Computed values

crystal	symmetry	case	functional	density of states within about 0.4 eV of the Fermi level [states/eV per atom]
RuCu3Al8	Pm-3m	Pd substituting for Cu, 1 in 6	r²SCAN	0.400